DFT results

Q: What does CHGNet 0.3.0 (machine-learned potential) give for monoclinic Fe4Co (space group C2/m, #12)?
A: The volume is 11.0 Å³/atom.